First-principles data

| Crystal | Symmetry | System | Method | Remark | Result |
|---|---|---|---|---|---|
| hydroxylated (0001) face of hexagonal wurtzite ZnO with OH in bridging positions at 5.6 groups per nm² | - | reaction O-H* + RuO4 → O-RuO3(OH)*, lateral cell area: 1.08 nm² | optB88-vdW//r2SCAN+rVV10 | not checked against measurements; other bonds change too; the polar slab has an unscreened field | ΔE, separated reactants → adsorbed products, annealed surface -0.97 eV |
| HfO2/SiO2 on Si0.75Ge0.25(001) pseudomorphically strained to Si | - | Ge atom (bonded to 3 Si at 2.33 to 2.35 Å and 1 Ge at 2.40 Å; 2.0 Å into the Si0.75Ge0.25 from the Si0.75Ge0.25/SiO2 interface at the channel's upper face) in a stack | HSE06 ΔSCF | atoms' shifts narrowly missed their lab check; one small model of the interface; the alloy is an ordered stand-in | Ge 2p BE shift (reference: mean peak position inside the Si0.75Ge0.25) -0.26 eV |
| Al(C2H5)3* → Al(C2H5)2* + C2H5* on Al-terminated Al3Ti(110) | - | - | harmonic transition-state theory on optB88-vdW//rev-vdW-DF2 | the same calculation in rev-vdW-DF2 missed its lab check on barriers; it probably has a faster way to split; no saddle, as the path falls straight to the products; a reactant or product has no intact minimum; further bonds break past the saddle | log10(k_rev/s⁻¹) at 300 °C, per site at unit coverages 9.6 |
| the gas-phase reaction BH2(OSiMe3) → BH + SiMe3(OH) | - | - | CCSD(T)//PBE0-D3(BJ) | not checked against measurements; the saddle lies below the separated products | one-step enthalpy of the transition state relative to the reactants at 298 K 454.7 kJ/mol |
| [B(OH)4]⁻ + C2H5NO2 = [B(C2H4NO2)(OH)3]⁻ + H2O (aqueous) | - | ligand, in any protonation state: glycinate | ωB97M-V/SMD//B3LYP-D4 with 12 explicit outer waters | not checked against measurements, and ωB97M-V/SMD's mean absolute error on binding constants is 1.8 log units | common logarithm of the reaction equilibrium constant at 25 °C -2.4; standard-state reaction Gibbs free energy (25 °C) 13.9 kJ/mol |
| hexagonal MoC (molybdenum monocarbide) | P-6m2 | vacancy-assisted Al migration, substitutional on the C site, paired with V_C | HSE06 on r2SCAN geometries | not checked against measurements; an upper bound; a hybrid on so coarse a k-mesh is unreliable in a metal; activation energies built on it missed their lab check | activation energy for migration within the (001) plane 2.43 eV |
| 4H-SiC(0001), with one H on each top Si atom, after adsorbing 1.0 HF per nm² | - | 0.98 nm² cell | rev-vdW-DF2//r2SCAN+rVV10 | a rebuilt layer, which a real surface needn't reach; on the hexagonally stacked one of this polytype's two terraces; r2SCAN+rVV10 missed its lab check on level shifts | change in vacuum level on surface modification, aligned to the potential in the slab interior 0.10 eV |
| gaseous Nb(NtBu)Br2⁻ | - | triplet, anion of: dibromo(tert-butylimido)niobium | r2SCAN-D4//ωB97X-D3(BJ) | the singlet is spin-contaminated, so the true gap may differ much | singlet–triplet electronic energy gap (ES − ET) 0.12 eV |
| a-InZnO (In:Zn = 1:1) | - | O atom (bonded to 1 In and 2 Zn; to 3 In and 1 Zn without the defect; 1.49 Å from the defect) at interstitial H (charge -1; as a hydroxyl; nearest metals Zn at 2.5 Å, Zn at 2.6 Å, Zn at 2.7 Å, In at 2.8 Å and Zn at 3.0 Å) | LAK on r2SCAN geometries | such values missed their lab check; a learned potential made the glass; it may ionize in a larger cell; metals trap two of the electrons, and in HSE06 such forms are almost never as stable as charge +1; includes a lasting rearrangement of the glass | ¹⁷O quadrupole coupling constant (C_Q) -2.32 MHz |
| gas-phase dissociative electron attachment e⁻ + GaMe2(OMe) → GaMe(OMe)⁻ + CH3 | - | - | ωB97M-V//ωB97X-D3(BJ) | not checked against measurements | thermodynamic threshold energy at 0 K 1.73 eV |
| Σ27 (552)[1-10] symmetric tilt grain boundary in CsCl-type IrAl | - | - | DFT (PBEsol) | not checked against measurements; a lower structure may exist; may depend on the cell's size | interfacial energy of the grain boundary 1.503 J m-2 |
| gas-phase reaction TeCl2 + NH3 → TeCl(NH2) + HCl | - | - | transition-state theory on PBE0-D3(BJ) | not checked against measurements; the saddle lies below the separated products; the barrier from the reactants' complex may be much higher | log10 of the rate per molecule in s⁻¹ at a co-reactant partial pressure of 100 Pa and 200 °C 1.0; log10 of the rate per molecule in s⁻¹ at a co-reactant partial pressure of 100 Pa and 300 °C 1.2; log10 of the rate per molecule in s⁻¹ at a co-reactant partial pressure of 100 Pa and 400 °C 1.4 |
| NbN | P-6m2 | W migration by the vacancy mechanism, on Nb's site, paired with a vacancy of Nb, rich limits set by the pure elements or spontaneous vacancies, ignoring other compounds | r2SCAN meta-GGA | this method missed its lab check; diffusion in real samples may be far faster | activation energy for diffusion including vacancy formation in the niobium-rich limit 6.84 eV; activation energy for diffusion including vacancy formation in the nitrogen-rich limit 4.19 eV |
| a-TiO2 (4.1 OH/nm²) | - | reaction MoOF4 → MoOF3* + F*, lateral cell area: 1.46 nm² | HSE06-D3(BJ)//r2SCAN+rVV10 | r2SCAN+rVV10 missed its lab check on barriers; a lower path may exist; one patch of a glass that a learned potential made | Ea from the adsorbed state 0.60 eV; transition-state level, with the zero of energy at the separated reactants -0.78 eV |
| aqueous conversion of [Fe(CH5N)(H2O)5]³⁺ (octahedral, sextet, ligand bound by 1 amine N) to [Fe(CH5N)(H2O)6]³⁺ (pentagonal bipyramidal, sextet, ligand bound by 1 amine N) | - | balanced by liquid water; ligand, in any protonation state: methylamine | r2SCAN-D4/SMD//B3LYP-D4 with no outer waters | not checked against measurements | standard Gibbs free energy change at 25 °C 31.4 kJ/mol |
| electron-impact ion-pair formation of Bi⁺ and Cl⁻ from gas-phase BiCl | - | - | PBE0-D3(BJ)//ωB97X-D3(BJ) | not checked against measurements; an atom's spin-orbit lowering may be too small | thermodynamic threshold energy at 0 K 6.98 eV |
| adsorbed Al(CH3)3 on Al/Rh-terminated RhAl(110) | - | - | detailed balance with unit sticking on optB88-vdW//rev-vdW-DF2 | the same calculation in rev-vdW-DF2 missed its lab check on binding energies | desorption rate constant at 200 °C, log10(k/s⁻¹) 3.3; desorption rate constant at 300 °C, log10(k/s⁻¹) 5.8; desorption rate constant at 400 °C, log10(k/s⁻¹) 7.5 |
| O(2×1)/Mo(110) with threefold-hollow adsorption at θ_O = 0.5 | - | surface Mo atom (bonded to O and 10 Mo, and to C of the adsorbate; 1.1 Å below the adsorbate-free surface's top heavy atom) beside intact adsorbed butanal, adsorbed at an areal density of 0.89/nm² | RPBE ΔSCF on r2SCAN+rVV10 geometries | its lab check passed, but had no case like this | binding energy of the Mo 3d5/2 photoemission line (zero at the Fermi level, calibrated using one measured line) 228.10 eV; Mo 3d5/2 core-level shift with respect to the substrate line 0.21 eV |
| isolated Li⁰–Ru⁰ atom pair | - | lowest-energy state found, with respect to the isolated atoms | scalar-relativistic r2SCAN | not checked against measurements | pair potential V(r) at r = 0.1 Å 8970.5 eV; pair potential V(r) at r = 0.125 Å 6181.5 eV; pair potential V(r) at r = 0.15 Å 4472.2 eV; pair potential V(r) at r = 0.2 Å 2618.4 eV; pair potential V(r) at r = 0.25 Å 1700.5 eV; pair potential V(r) at r = 0.3 Å 1158.4 eV |
| Ni(iPr-amd)2 adsorbed on Ni/Si-terminated NiSi(111) | - | iPr-amd: N,N'-diisopropylacetamidinate | rev-vdW-DF2 | - | shortest adsorbate-to-substrate Ni–Si bond distance 2.21 Å; shortest nickel-nickel bond from adsorbate to surface 2.68 Å; shortest adsorbate-to-substrate N–Si bond distance 1.82 Å; d_max(C-C) within the adsorbate 1.54 Å; max. Ni-N bond length (adsorbate) 2.29 Å; max. C-N bond length (adsorbate) 1.50 Å |
| amorphous In-Ga-Zn-O (In:Ga:Zn = 5:1:6) | - | Zn atom (bonded to 4 O; 3.82 Å from the defect) at interstitial H (charge -1; as H on metal; nearest metals Zn at 1.6 Å, In at 2.0 Å, Zn at 3.0 Å, Ga at 3.1 Å and Zn at 3.2 Å) | HSE06 on r2SCAN geometries | such values missed their lab check; a learned potential made the glass; usually not the lowest form at this charge; the sign means little, as η is near 1 | ⁶⁷Zn NMR quadrupolar coupling parameter C_Q -12.7 MHz |
| AlHI* dissociation to AlH* + I* on the Al3Sc(111) surface exposing both Al and Sc | - | - | harmonic transition-state theory on RPBE//rev-vdW-DF2 | - | lg(k_fwd/s⁻¹) at 200 °C 10.8; lg(k_fwd/s⁻¹) at 300 °C 11.2; lg(k_fwd/s⁻¹) at 400 °C 11.5; log10(k_rev/s⁻¹) at 300 °C, per site at unit coverages 11.0 |
| non-crystalline Si3N4 with 4.3 surface NH2 and 4.3 surface NH per square nanometer | - | reaction N-H* + Hf(MeCp)2Me(OMe) → N-Hf(MeCp)2Me* + MeOH (Hf(MeCp)2Me(OMe) = methoxo(methyl)bis(methylcyclopentadienyl)hafnium), lateral cell area: 1.16 nm² | rev-vdW-DF2//r2SCAN+rVV10 | not checked against measurements; its edge-sharing tetrahedra may be unusually reactive; one patch of a glass that a learned potential made; the slab has a lower form | ΔE_rxn (separated reactants → adsorbed products) -0.27 eV; reaction energy including product desorption, relative to the separated reactants -0.03 eV; ΔE_des (gaseous product) 0.24 eV |
| amorphous Ta2O5 with 4.7 OH per nm² | - | reaction [C2H3O2]* + HfCl4 → Cl* + [C2H3O2]HfCl3* at a full inhibitor layer of acetic acid (bound by AcOH + OH* → C2H3O2* + H2O; 3.9 per nm²), less one molecule per cell,, 1.27 nm² cell, gas at 10 Pa | transition-state theory on optB88-vdW//r2SCAN+rVV10 | not checked against measurements; from a constrained structure, not a true saddle; one patch of a glass that a learned potential made; the slab has a lower form; with estimated vibrations | lg(k/s⁻¹) for the reaction starting from the adsorbed state, 250 °C 10.6 |